Simulation summary

With r2SCAN meta-GGA, we obtain for Pd3Sc7 [P6_3mc] a μ_0M_s of 0.14 T and a spin polarization ratio at the Fermi level of 23 %.

With r²SCAN+U, we obtain for VO3H3 [P-1] a μ_0M_s of 0.43 T.

With r²SCAN+U, we obtain for TiInF4 [C2/c] a μ_0M_s of 0.13 T.

Calculations on CsRbNpCl6 [P-31c] with r²SCAN+U yield a μ_0M_s of 0.10 T.

With r2SCAN meta-GGA, we obtain for V4Y2Si3C3 [C2/c] a μ_0M_s of 0.042 T and a spin polarization ratio at the Fermi level of 2 %.

Calculations on Ru3Fe3V2 [R3m] with r2SCAN meta-GGA yield a μ_0M_s of 1.09 T and a spin polarization ratio at the Fermi level of -28 %.

With r2SCAN meta-GGA, we obtain for In2Y4O [P2_1/m] a μ_0M_s of 0.016 T and a spin polarization ratio at the Fermi level of 32 %.

Calculations on Na3IrCl7 [Cm] with r²SCAN+rVV10 yield a μ_0M_s of 0.039 T.